Mg2Al2S5 (P-3m1), temperature: 300 by Boltzmann equation in the hybrid HSE06+D3 -> HSE06-BTE ⟨κl⟩ at 300 K 11.90 W m⁻¹ K⁻¹, lowest directional lattice thermal conductivity at 300 K from the Boltzmann transport equation with HSE06 2.19 W m⁻¹ K⁻¹, ratio of largest to smallest principal lattice thermal conductivity at 300 K from the phonon Boltzmann equation at the HSE06 level 7.63, HSE06-BTE average phonon linewidth normalized by frequency at 300 K 1.19 %, relative coherence contribution to the lattice thermal conductivity at 300 K (BTE, HSE06) 1.63 %